1. rhombohedral AgPt₃ (R3̄m), (112̄0) facet, 6.9 Å slab: DFT (PBEsol) work function 4.84 eV